Simulation summary

| crystal | theory | remark | result |
|---|---|---|---|
| amorphous ZnO-In2O3-Ga2O3-SiO2 (molar ratio 56.4:12.3:10.4:20.9) | r2SCAN+rVV10 | a learned potential made the glass | mean Born effective charge of gallium 2.83 e; mean Born effective charge of indium 3.18 e; mean Born effective charge of oxygen -1.94 e; mean Born effective charge of silicon 3.16 e; mean Born effective charge of zinc 2.11 e |
| amorphous Al2O3-GeO2-B2O3 (23 mol% GeO2 and 8.8 mol% B2O3, balance Al2O3) | r2SCAN+rVV10 | a learned potential made the glass | mean Born effective charge of aluminum 2.83 e; mean Born effective charge of boron 2.24 e; mean Born effective charge of germanium 3.48 e; mean Born effective charge of oxygen -1.83 e |
| amorphous Se92Sn8 | r2SCAN+rVV10 | a learned potential made the glass | mean Born effective charge of selenium -0.24 e; mean Born effective charge of tin 2.81 e |
| amorphous Si54B31P15 oxide | r2SCAN+rVV10 | a learned potential made the glass | mean Born effective charge of boron 2.29 e; mean Born effective charge of oxygen -1.55 e; mean Born effective charge of phosphorus 3.38 e; mean Born effective charge of silicon 3.27 e |
| amorphous Ge15As10Te46Se29 | r2SCAN+rVV10 | a learned potential made the glass | mean Born effective charge of arsenic 1.33 e; mean Born effective charge of germanium 2.40 e; mean Born effective charge of selenium -1.44 e; mean Born effective charge of tellurium -0.18 e |
| amorphous La2O3-doped Ta2O5 (11 mol% La2O3) | r2SCAN+rVV10 | a learned potential made the glass | mean Born effective charge of lanthanum 4.62 e; mean Born effective charge of oxygen -2.44 e; mean Born effective charge of tantalum 5.99 e |
| amorphous Se57As21In17Ag5 | r2SCAN+rVV10 | a learned potential made the glass | mean Born effective charge of silver 1.07 e; mean Born effective charge of arsenic 1.69 e; mean Born effective charge of indium 3.09 e; mean Born effective charge of selenium -1.64 e |
| amorphous Si49Al26Ba25 oxide | r2SCAN+rVV10 | a learned potential made the glass | mean Born effective charge of aluminum 2.66 e; mean Born effective charge of barium 2.60 e; mean Born effective charge of oxygen -1.76 e; mean Born effective charge of silicon 3.09 e |
| amorphous Si0.83Sr0.17O0.45N0.92 | r2SCAN+rVV10 | a learned potential made the glass | mean Born effective charge of nitrogen -2.31 e; mean Born effective charge of oxygen -1.96 e; mean Born effective charge of silicon 3.10 e; mean Born effective charge of strontium 2.52 e |
| amorphous SiO2-doped Nb2O5 (23 mol% SiO2) | r2SCAN+rVV10 | a learned potential made the glass; the cells have voids | mean Born effective charge of niobium 6.03 e; mean Born effective charge of oxygen -2.37 e; mean Born effective charge of silicon 4.10 e |
| amorphous Se46S31Ge23 | r2SCAN+rVV10 | a learned potential made the glass | mean Born effective charge of germanium 2.45 e; mean Born effective charge of sulfur -1.09 e; mean Born effective charge of selenium -0.49 e |
| amorphous Si0.57B0.31Al0.12O0.6N0.79 | r2SCAN+rVV10 | a learned potential made the glass | mean Born effective charge of aluminum 2.80 e; mean Born effective charge of boron 2.11 e; mean Born effective charge of nitrogen -2.17 e; mean Born effective charge of oxygen -1.84 e; mean Born effective charge of silicon 3.23 e |